Simulation summary

1. TaRu2Al (space group P4/mmm): DFT (r2SCAN) ΔEf -0.75 eV per atom